First-principles data

## monoclinic InGaAl2O6 [#8], -3% [100] uniaxial strain
PBE+D3 results
mean electron mass: 0.27 m_e

## monoclinic W2MoS5Se [#8], ε = +2% along [010], all other strain components zero
PBE+D3(BJ) results
remark: doubtful
mean electron mass: 0.62 m_e